When an O atom (bonded to 2 In and 1 Zn at 1.87 to 2.08 Å) in amorphous In-Ga-Zn oxide (In:Ga:Zn = 2:1:2) (defect-free, quenched sample 6) is calculated with HSE06 on r2SCAN geometries (remark: such values missed their lab check; a learned potential made the glass), the quadrupole coupling C_Q of ¹⁷O is 4.76 MHz.
When the reaction SiH2Cl2* → SiH2Cl* + Cl* on Si-terminated NbSi2(10-12) precovered with 16.9 Nb per nm² (1.53 nm² cell) is calculated with optB88-vdW//rev-vdW-DF2 (remark: the same calculation in rev-vdW-DF2 missed its lab check on clean surfaces' barriers; the layer has a lower arrangement that the search missed; the surface itself rearranges; the layer is metastable; further bonds break past the saddle), the energy of the transition state relative to the gas-phase reactant is -3.08 eV.